crystal  symmetry  system  functional  remark  surface energy [J m⁻²]  lab value
ZrSiO4  F-43m  (110) surface, 11.7 Å film  PBE+D2  doubtful: it includes the strain energy of another functional's geometry  1.43  -
B2AsSb  R3m  (11-20) surface, film thickness 5.3 Å  LDA  -  1.54  -
TiO2(B)  C2/m  (001) surface, 18.8 Å film  PBEsol  -  0.57  TiO2 (rutile, P42/mnm): mean surface energy 2.2 J/m² (anhydrous surface)
C11b molybdenum disilicide  -  (001) surface, film thickness 11.7 Å  PBE  doubtful: it includes the strain energy of another functional's geometry  2.34  -
CoNiSi4  R-3m  (11-20) surface, film thickness 5.7 Å  PET-OMat-S (machine-learned potential)  -  1.52  -
TaTiSi2  Cmmm  (100) surface, film thickness 8.9 Å  revPBE  doubtful: it includes the strain energy of another functional's geometry  1.82  -
α-quartz silica  P3_121  (0001) surface, film thickness 10.9 Å  PBEsol  -  2.35  SiO2 (quartz, P3121): mean surface energy 0.78 J/m² (powder)
TiNbC2  R-3m  (11-20) surface, film thickness 9.3 Å  PBEsol  -  3.73  -